DFT results

Q: What does r²SCAN+rVV10//rev-vdW-DF2 give for the reaction RhCp(CO)2* → Rh(CO)2* + (Cp)* on Rh(111) precovered with 5.7 NH per nm² (slab area 1.57 × 10⁻¹⁴ cm² per cell) (remark: the same calculation in rev-vdW-DF2 missed its lab check on clean surfaces' barriers; the barrier may be too high, as the path starts above the reactants' lowest state; DFT didn't follow the whole path; the slab's lower magnetic state isn't used)?
A: The activation barrier relative to the adsorbed reactant is 0.99 eV and the saddle-point energy with respect to the gaseous reactant is -1.94 eV.

Task: estimate the ωB97X-D3(BJ) result for the product complex of the gas-phase reaction CoCp(CO)2 + Si(CH3)(OSiH3)3 → Co(CH3)(CO)2 + Si(OSiH3)3(cyclo[CHCHCHCHCH]) (singlet; second reactant: a molecular model of a methyl; surface modeled: a low-k organosilicate).
Answer: distance between the Co and C atoms whose bond is broken in the reaction 2.00 angstrom, Mayer bond order of the reaction's scissile Co–C bond 2.21, distance between the Si and C atoms whose bond is broken in the reaction 5.02 angstrom, Mayer bond order of the reaction's scissile Si–C bond 0.00, Co–C distance (bond formed in the reaction) 2.00 angstrom and Mayer bond order of the Co–C bond formed in the reaction 0.94

Q: What does r²SCAN+rVV10 give for one Ta atom on free-standing monolayer 1H-WSe2 with one W vacancy (remark: not checked against measurements; the atom falls into the opening, which then holds it; leaving the opening costs more)?
A: The activation energy for passing through the sheet from above, starting from the landing site is 0.00 eV and the penetration barrier from below, relative to the landing site is 0.00 eV.

Task: estimate the B3LYP-D4/C-PCM result for the second intermediate along the pathway by which HF breaks the Ge–O bond of GeCl3-OGeH3 (a cluster representing GeO2) in water (3 further explicit waters, etchant at 1 mol/L, associative path; at this point: adduct).
Answer: Ge-O bond distance (bond to the leaving group) 1.967 angstrom, interatomic distance between Ge and F in the new bond 1.830 angstrom and entering group–reaction centre–leaving group bond angle 84 deg

Q: What does r²SCAN-D4//ωB97X-D3(BJ) give for the dissociative attachment process e + AlHCl2 → H⁻ + AlCl2 in the gas phase (remark: not checked against measurements)?
A: The thermodynamic threshold (T = 0 K) is 2.70 eV.

Q: What does ωB97X-D3(BJ) give for gaseous VCl3(SH)⁺ (singlet, cation of: trichloro(sulfanyl)vanadium)?
A: The shortest V–Cl bond length (central atom to ligand) is 2.040 angstrom, the max. central atom-ligand distance d(V-Cl) is 2.058 angstrom, the V–S separation is 2.124 angstrom, the smallest angle subtended at vanadium by two bonded chlorine atoms is 109 deg, the largest ∠Cl–V–Cl is 113 deg and the smallest Cl–V–S bond angle is 104 deg.

Task: estimate the ωB97M-V//ωB97X-D3(BJ) result for the gas-phase dissociation GeF3Cl⁺ → GeF2Cl + F⁺ (remark: not checked against measurements).
Answer: dissociation energy D_0 9.94 eV

Q: What does r²SCAN-D4//ωB97X-D3(BJ) give for the gas-phase dissociative electron attachment e⁻ + InCl(OtBu) → InCl + OtBu⁻ (remark: not checked against measurements)?
A: The thermodynamic threshold (T = 0 K) is -0.47 eV.